## monoclinic ordered K1.5Li0.5NpSe3 (C2/m)
r2SCAN+rVV10 results
hole effective mass m_h* at 9° from [100]: 21 m_e
m*_h,b: 23 m_e
m_h at 9° to the (001) plane normal: 44 m_e

## trigonal CaSn2Te3 (P-3m1)
r2SCAN+rVV10 results
effective hole mass parallel to the ab plane: 0.11 m_e
hole effective mass along [001]: 0.39 m_e

## monoclinic cesium hexachlorotungstate(V) (CsWCl6) (C2/c)
r2SCAN+U+rVV10 results
hole effective mass along a: 4.8 m_e
m*_h,b: 8.6 m_e

## hexagonal Bi2Cu2Al2S3Cl8 (P63/m)
r2SCAN+rVV10 results
effective hole mass parallel to the ab plane: 0.46 m_e

## monoclinic C16H12F5NO2 (P21)
r2SCAN+rVV10 results
hole effective mass along a: 4.8 m_e
m*_h,b: 21 m_e

## tetragonal Ag2MgSnS4 (P-42m)
r2SCAN results
effective hole mass parallel to the ab plane: 1.2 m_e
hole effective mass along [001]: 1.2 m_e

## orthorhombic antimony thiophosphate (SbPS4) (C2221)
r2SCAN+rVV10 results
hole effective mass along a: 0.86 m_e
hole effective mass along [001]: 1.0 m_e
m*_h,b: 3.9 m_e

## orthorhombic CoGaSe3 (Pnma)
r2SCAN results
hole effective mass along [001]: 2.6 m_e
m*_h,b: 2.6 m_e
hole effective mass along a: 3.2 m_e

## TlGdS2 (P63/mmc)
r2SCAN+rVV10 results
effective hole mass parallel to the ab plane: 0.65 m_e
hole effective mass along [001]: 0.24 m_e

## rhombohedral CdInAsS (R3m)
r2SCAN+rVV10 results
effective hole mass parallel to the ab plane: 0.32 m_e
hole effective mass along [001]: 2.4 m_e

## Rb5GdO4 (Pmmn)
r2SCAN+rVV10 results
hole effective mass along a: 2.6 m_e
hole effective mass along [001]: 8.4 m_e
m*_h,b: 9.8 m_e

## monoclinic RbCoFeCl6 (C2)
r2SCAN+U+rVV10 results
m*_h,b: 3.9 m_e
hole effective mass along a: 4.7 m_e

## C12H18CdN10O10P2 (P-1)
r2SCAN+rVV10 results
effective mass of holes at an angle of 13° to [110]: 3.0 m_e
effective mass of holes at an angle of 10° to [1−1−1]: 9.5 m_e
effective mass of holes at an angle of 12° to [101]: 13 m_e

## Rb2F3 (Cmc21)
r2SCAN results
m*_h,b: 2.9 m_e

## AuGeP (C2)
r2SCAN results
hole effective mass at 16 degrees from the crystallographic c direction: 0.12 m_e
m*_h,b: 0.39 m_e
m_h* (16° from a*): 1.4 m_e

## monoclinic Tb(NO3)3 (P21/c)
r2SCAN+rVV10 results
hole effective mass along [001]: 9.0 m_e
m*_h,b: 12 m_e
effective hole mass m_h along the reciprocal axis a*: 36 m_e

## trigonal NaLiHfF6 (P-31c)
r2SCAN results
effective hole mass parallel to the ab plane: 26 m_e
hole effective mass along [001]: 6.1 m_e

## monoclinic Li3PaSe4 (P2/c)
r2SCAN results
effective mass of holes in the [101] direction: 0.75 m_e
m*_h,b: 0.80 m_e
effective mass of holes at an angle of 2° to [10−1]: 15 m_e

## trigonal LiCrSnF6 (P312)
r2SCAN+U results
effective hole mass parallel to the ab plane: 3.0 m_e
hole effective mass along [001]: 1.4 m_e

## monoclinic Ge2P2S6 (Pc)
r2SCAN+rVV10 results
effective mass of holes at an angle of 16° to [10−1]: 1.1 m_e
m*_h,b: 1.7 m_e
effective mass of holes at an angle of 21° to [101]: 4.6 m_e

## MnCr2V3(PO4)6 (P1)
r2SCAN+U results
effective mass of holes at an angle of 7° to [011]: 27 m_e
m_h* (9° from a*): 38 m_e

## tetragonal CsBr2F (P4/mmm)
r2SCAN+rVV10 results
effective hole mass parallel to the ab plane: 2.0 m_e
hole effective mass along [001]: 1.9 m_e

## monoclinic Na3Sc2InO6 (C2/m)
r2SCAN results
m_h* (7° from a*): 2.7 m_e
m*_h,b: 3.2 m_e
hole effective mass at 7 degrees from the crystallographic c direction: 8.4 m_e

## triclinic Bi14PdBr16 (P-1)
r2SCAN+rVV10 results
hole effective mass at 15 degrees from the crystallographic c direction: 0.95 m_e
effective mass of holes at an angle of 18° to [011]: 1.6 m_e
m_h* (5° from a*): 14 m_e